Task: estimate the PBEsol result for cubic Rb2CrF6 (rubidium chromium fluoride) (space group Fm-3m).
Answer: spin polarisation near the Fermi level 100 % and largest spin moment on one atom 1.884 μB

Q: What does PBEsol give for orthorhombic BaTeF6 (space group Fdd2) (uniaxially strained by -1% along [010])?
A: The mean electron effective mass is 3.32 m_e.

Task: estimate the r²SCAN result for trigonal Cd5HgS3Te3 (space group P3m1) (biaxially strained by -1% in the (11-20) plane).
Answer: volume 30 Å³/atom

Q: What does PBE give for monoclinic ZrTiO4 (zirconium titanium oxide) (space group P21/m)?
A: The mean electron effective mass is 1.28 m_e.

Q: What does PBEsol give for a sheet of CdI2 (+4% biaxial strain in its plane)?
A: The electron affinity is 4.0 eV.

Q: What does PBE+D3(BJ) give for monoclinic As2Se3 (space group C2/m) (biaxially strained by +2% in the (100) plane)?
A: The longest distance from Se to its first shell of neighbours is 3.038 Å and the strain normal to the (100) plane is -1.150 %.

Q: What does PBE give for orthorhombic Ru-Rh-Pt-Ni compound RuRhPtNi (space group Pmmm)?
A: The formation energy is 0.1 eV/atom.

Q: What does PBE give for BaPtSn (space group P-6m2)?
A: The formation energy is -0.8 eV/atom.

Task: estimate the r²SCAN result for orthorhombic InB2N3 (space group Cmc21) (biaxially strained by +1.5% in the (100) plane).
Answer: energy relative to the unstrained cell 8.460 meV/atom and mean in-plane stress, positive in tension 10.46 GPa

Task: estimate the PBE result for tetragonal LaLuAl2O6 (lanthanum lutetium aluminum oxide) (space group P4/mmm) (remark: doubtful).
Answer: hole mass (harmonic mean over directions) 0.889 m_e

Task: estimate the PW91 result for orthorhombic CoNi3Si8 (cobalt nickel silicide) (space group Cmmm) (uniaxially strained by +2% along [001]).
Answer: density of states within about 0.4 eV of the Fermi level 0.215 states/eV per atom

Q: What does r²SCAN+D4 give for tetragonal Mg6N2PSb (space group P4/mmm) (uniaxially strained by -3.6% along [110])?
A: The calculated band gap is 1.4 eV.